Calculated properties

r2SCAN + Boltzmann transport gives Li2AuGa (space group F-43m) (remark: this method missed its lab check) an electron mean free path λ at 295 K, from the ρλ product and the phonon-limited resistivity of 10.5 nm and a current-weighted mean electron scattering length λ$_{mfp}$ at 295 K of 10.9 nm.
r2SCAN + Boltzmann transport predicts that MoNi$_{3}$ (space group Pmmn, orthorhombic) (a < b setting) (remark: this method missed its lab check) has an EMFP at 295 K, ∥ a (ρλ product / phonon-limited resistivity) of 4.41 nm, an electron mean free path in the b direction at 295 K, as the ρλ product over the electron-phonon resistivity of 4.89 nm, a phonon-limited electron mean free path at 295 K along the c axis, calculated as ρλ divided by the phonon-limited resistivity of 4.79 nm, a current-weighted electron MFP along a at 295 K of 5.26 nm, an electron mean free path along [010], weighted by contribution to the current, at 295 K of 5.31 nm and a c-axis electron mean free path at 295 K (current-weighted average) of 5.95 nm.
r2SCAN + Boltzmann transport gives FeB-type HfSi (remark: this method missed its lab check) an EMFP at 295 K, ∥ a (ρλ product / phonon-limited resistivity) of 17.7 nm, an electron mean free path in the b direction at 295 K, as the ρλ product over the electron-phonon resistivity of 17.3 nm, a phonon-limited electron mean free path at 295 K along the c axis, calculated as ρλ divided by the phonon-limited resistivity of 18.5 nm, a current-weighted electron MFP along a at 295 K of 18.7 nm, an electron mean free path along [010], weighted by contribution to the current, at 295 K of 18.4 nm and a c-axis electron mean free path at 295 K (current-weighted average) of 19.5 nm.
PBEsol + Boltzmann transport predicts that ordered PtCd$_{0.5}$Zn$_{0.5}$ (space group P4/mmm, tetragonal) (remark: the same calculation in r2SCAN missed its lab check) has an EMFP at 295 K, ∥ a (ρλ product / phonon-limited resistivity) of 34.5 nm, a phonon-limited electron mean free path at 295 K along the c axis, calculated as ρλ divided by the phonon-limited resistivity of 37.1 nm, a current-weighted electron MFP along a at 295 K of 36.9 nm and a c-axis electron mean free path at 295 K (current-weighted average) of 38.9 nm.
r2SCAN + spin-orbit coupling + Boltzmann transport predicts that alpha-ThSi2-type LaSi$_{2}$ (remark: the same calculation in r2SCAN missed its lab check) has an EMFP at 295 K, ∥ a (ρλ product / phonon-limited resistivity) of 6.20 nm, a phonon-limited electron mean free path at 295 K along the c axis, calculated as ρλ divided by the phonon-limited resistivity of 6.36 nm, a current-weighted electron MFP along a at 295 K of 6.92 nm and a c-axis electron mean free path at 295 K (current-weighted average) of 6.86 nm.
PBEsol + Boltzmann transport gives LiPtGa2 (space group Fm-3m) (remark: the same calculation in r2SCAN missed its lab check) an electron mean free path λ at 295 K, from the ρλ product and the phonon-limited resistivity of 11.4 nm and a current-weighted mean electron scattering length λ$_{mfp}$ at 295 K of 12.0 nm.
RPBE + Boltzmann transport gives SrNi$_{2}$Ge (space group P6$_{3}$/mmc, hexagonal) (remark: the same calculation in r2SCAN missed its lab check) an EMFP at 295 K, ∥ a (ρλ product / phonon-limited resistivity) of 9.02 nm, a phonon-limited electron mean free path at 295 K along the c axis, calculated as ρλ divided by the phonon-limited resistivity of 7.23 nm, a current-weighted electron MFP along a at 295 K of 9.23 nm and a c-axis electron mean free path at 295 K (current-weighted average) of 9.55 nm.
PBEsol + Boltzmann transport gives Cu$_{2}$TiAl (space group Fm$\bar{3}$m, cubic) (remark: the same calculation in r2SCAN missed its lab check) an electron mean free path λ at 295 K, from the ρλ product and the phonon-limited resistivity of 6.99 nm and a current-weighted mean electron scattering length λ$_{mfp}$ at 295 K of 7.15 nm.
RPBE + Boltzmann transport gives CaF2-type PtAl$_{2}$ (remark: the same calculation in r2SCAN missed its lab check) an electron mean free path λ at 295 K, from the ρλ product and the phonon-limited resistivity of 11.6 nm and a current-weighted mean electron scattering length λ$_{mfp}$ at 295 K of 12.9 nm.
PBEsol + Boltzmann transport predicts that SrAg2Ge2 (space group I4/mmm) (remark: the same calculation in r2SCAN missed its lab check) has an EMFP at 295 K, ∥ a (ρλ product / phonon-limited resistivity) of 11.9 nm, a phonon-limited electron mean free path at 295 K along the c axis, calculated as ρλ divided by the phonon-limited resistivity of 13.4 nm, a current-weighted electron MFP along a at 295 K of 12.6 nm and a c-axis electron mean free path at 295 K (current-weighted average) of 13.6 nm.
RPBE + Boltzmann transport predicts that beta-MgPd3 (space group Pm-3m) (remark: the same calculation in r2SCAN missed its lab check) has an electron mean free path λ at 295 K, from the ρλ product and the phonon-limited resistivity of 9.05 nm and a current-weighted mean electron scattering length λ$_{mfp}$ at 295 K of 13.2 nm.
RPBE + Boltzmann transport gives Heusler Cu$_{2}$ZrAl (space group Fm$\bar{3}$m, cubic) (remark: the same calculation in r2SCAN missed its lab check) an electron mean free path λ at 295 K, from the ρλ product and the phonon-limited resistivity of 7.15 nm and a current-weighted mean electron scattering length λ$_{mfp}$ at 295 K of 7.27 nm.
r2SCAN + Boltzmann transport predicts that Li$_{2}$PtIn (space group F$\bar{4}$3m, cubic) (remark: this method missed its lab check) has an electron mean free path λ at 295 K, from the ρλ product and the phonon-limited resistivity of 10.7 nm and a current-weighted mean electron scattering length λ$_{mfp}$ at 295 K of 11.5 nm.
r2SCAN + spin-orbit coupling + Boltzmann transport predicts that NbRh$_{3}$ (space group Pm$\bar{3}$m, cubic) (remark: the same calculation in r2SCAN missed its lab check) has an electron mean free path λ at 295 K, from the ρλ product and the phonon-limited resistivity of 11.1 nm and a current-weighted mean electron scattering length λ$_{mfp}$ at 295 K of 13.2 nm.
r2SCAN + spin-orbit coupling + Boltzmann transport gives Nb$_{2}$SnC MAX phase (remark: the same calculation in r2SCAN missed its lab check) an EMFP at 295 K, ∥ a (ρλ product / phonon-limited resistivity) of 6.85 nm, a phonon-limited electron mean free path at 295 K along the c axis, calculated as ρλ divided by the phonon-limited resistivity of 5.82 nm, a current-weighted electron MFP along a at 295 K of 7.24 nm and a c-axis electron mean free path at 295 K (current-weighted average) of 6.35 nm.
r2SCAN + spin-orbit coupling + Boltzmann transport predicts that NaCl-type SnAs (remark: the same calculation in r2SCAN missed its lab check; the phonons aren't converged) has an electron mean free path λ at 295 K, from the ρλ product and the phonon-limited resistivity of 9.88 nm and a current-weighted mean electron scattering length λ$_{mfp}$ at 295 K of 10.1 nm.